SrCu<sub>2</sub>O<sub>2</sub> (strontium copper oxide) (#141), (001) in-plane biaxial strain of -1.6% | MACE-MPA-0 (machine-learned potential) | strain energy per atom: 2.160 meV per atom | average in-plane normal stress (+ tensile, − compressive): -1.476 GPa
RbAgAu<sub>6</sub>S<sub>4</sub> (rubidium silver gold sulfide) (#8) | HSE06@PBE | calculated energy band gap: 1.7 eV
BaSrRu<sub>2</sub>O<sub>6</sub> (barium strontium ruthenium oxide) (#38) | GGA-PBEsol | largest Ru–ligand distance in the first coordination shell: 2.044 Å
FeB<sub>4</sub> (iron boride) (#58), (010) in-plane biaxial strain of +3% | PW91 | DOS near E<sub>F</sub> (about ±0.2 eV): 0.315 states/eV per atom
TiN (titanium nitride) | GGA-PBE | a-axis length: 4.249 Å | density: 5.356 g/cm³ | avg. NN distance r<sub>NN</sub>: 2.125 Å | shortest Ti–neighbor distance in the first coordination shell: 2.125 Å | largest Ti–ligand distance in the first coordination shell: 2.125 Å; vs experiment: a = 4.23 Å, density 5.4 g/cm³ (face-centred cubic, 298 K)
ZrMnC (zirconium manganese carbide) (#119) | GGA-PBEsol | calculated energy band gap: 0.0 eV
C (Fd-3m), +3.6% biaxial strain in the (001) plane | SCC-DFTB (tight binding) | calculated energy band gap: 5.5 eV; vs experiment: unstrained C (diamond, Fd-3m): band gap 5.33 eV (298 K)
Pb2ZrTiO6 (P4/mmm), on the lattice of Ca2ZrTiO6 | r²SCAN | calculated minimum direct energy gap: 2.022 eV
C<sub>2</sub>GePb<sub>3</sub> (#119) | GGA-PBEsol | DOS near E<sub>F</sub> (about ±0.2 eV): 0.251 states/eV per atom
CsPbBrCl2 (P4/mmm), +0.75% uniaxial strain along [001] | r²SCAN | conduction-band effective mass: 0.23 m0
rock-salt SiC (Fm-3m) | GFN1-xTB (tight binding) | calculated minimum direct energy gap: 6.025 eV; vs experiment: SiC (3C, F-43m): smallest direct gap 6.0 eV (298 K)
O<sub>6</sub>TeW (#123) | WC (remark: doubtful) | DOS near E<sub>F</sub> (about ±0.2 eV): 0.134 states/eV per atom
YSc<sub>2</sub>In<sub>2</sub>N<sub>5</sub> (yttrium scandium indium nitride) (#166) | MACE-MPA-0 (machine-learned potential) | incompressibility: 158 GPa
AlFe<sub>3</sub>O<sub>6</sub> (aluminum iron oxide) (#146) | SevenNet-0 (machine-learned potential) | stiffness matrix element C44: 74.18 GPa | ν<sub>H</sub>: 0.295 | aggregate compressional wave velocity V<sub>P</sub>: 7.506 km s⁻¹ | transverse acoustic velocity v<sub>T</sub> in polycrystalline form: 4.049 km s⁻¹ | Θ<sub>D</sub> (elastic): 621.7 K
Ca-Cd-Zn compound CaCdZn<sub>10</sub> (#191), uniaxially strained by +1.2% along [11-20] | MACE-MPA-0 (machine-learned potential) | V/N: 17 Å³/atom
CoNi<sub>2</sub>Si<sub>6</sub> (cobalt nickel silicide) (#71) | DFT-LDA | a-axis length: 3.760 Å | b-axis lattice constant: 5.322 Å | cell parameter along the c axis: 11.26 Å | density: 5.084 g/cm³ | avg. NN distance r<sub>NN</sub>: 2.290 Å | shortest Co–neighbor distance in the first coordination shell: 2.283 Å